Compound & Symmetry & Functional & Calculated band gap (including any spin-orbit correction) minus the self-trapped hole level depth [eV] \\
\hline
monoclinic Sr4Ce4O11(O2) & Pm, no. 6 & derived from HSE06, and from the study of self-trapping (r²SCAN, with the carrier's self-interaction removed), with any spin-orbit correction & 1.96 \\